Simulation summary

| Compound | Space group | Theory | Remark | Energy relative to the composition-weighted average of K2Li2SSe and K2Na2SSe in their P4mm forms [meV atom⁻¹] |
|---|---|---|---|---|
| K2NaLiSSe | Pmm2, #25 | HSE06 | doubtful: it includes the strain energy of another functional's geometry | 27.47 |